Ga6 Ir2 Rh1 (#164), Si on the Ga site (next to 4 Ir), 1 in every 24 substituted by DFT (r2SCAN) → density of electronic states g(E) within roughly 0.4 eV on either side of the Fermi level 0.406 states/eV per atom